Calculated properties

Compound; Symmetry; System; Functional; Result
SiO2; C2/m; Al_{Si} (site 2 of 3), 1 in every 12 substituted; r2SCAN meta-GGA; "lattice parameter a 10.63 Å; b-axis length 15.13 Å; cell parameter along the c axis 8.997 Å; average of the 4 shortest interatomic distances from the doping site 1.724 Å; change in average atomic volume 2.508 %"
Ca2Mg3Y; P4/mmm; In substituting for Mg (14-fold site), 1 in 12; r2SCAN meta-GGA; "lattice parameter a 3.855 Å; cell parameter along the c axis 12.02 Å; average of the 14 shortest interatomic distances from the doping site 3.571 Å; change in average atomic volume -1.026 %"